formula; space group; system; theory; remark; result
ordered Mg0.8Zn0.2O; R-3m, #166; neutral V(Zn) defect, simulation box of 40 atoms; LDA; -; "total spin magnetic moment of the cell 1.981 μB; largest local spin magnetic moment μ_spin 0.233 μB"
YInAlN3; P3m1, #156; C(N) defect (next to 3 Al and 3 Y), substitution level 1/12; PBE; doubtful; total spin magnetic moment of the cell 0.989 μB
α-quartz GeO2; P3121; Ga substituting for Ge, 11.1% Ga; r2SCAN; -; "total spin magnetic moment of the cell 1 μB; largest local spin magnetic moment μ_spin 0.365 μB"
Hf3SSe5; P3m1, #156; neutral V(S) defect, simulation box of 36 atoms; PBE; doubtful: the moment doesn't fit the electron count, so bands are partly filled on this k-mesh; "total spin magnetic moment of the cell 1.738 μB; largest local spin magnetic moment μ_spin 0.398 μB"
Ba2SrTi3O9; Amm2, #38; neutral V(Ti) defect (site 1 of 3), simulation box of 30 atoms; PBEsol; -; "total spin magnetic moment of the cell 4 μB; largest local spin magnetic moment μ_spin 0.370 μB"
Sr2H3I; P-3m1, #164; Se(I) defect, substitution level 1/4; RPBE; doubtful: the moment doesn't fit the electron count, so bands are partly filled on this k-mesh; "total spin magnetic moment of the cell 0.541 μB; largest local spin magnetic moment μ_spin 0.025 μB"
Al4GeO8; C2/m, #12; Cd(Al) defect (6-fold site), substitution level 1/8; PBE; doubtful; "total spin magnetic moment of the cell 0.499 μB; largest local spin magnetic moment μ_spin 0.107 μB"
ordered In0.5Ga0.5N; Pmc21, #26; neutral V(In) defect, simulation box of 32 atoms; RPBE; -; "total spin magnetic moment of the cell 3 μB; largest local spin magnetic moment μ_spin 0.580 μB"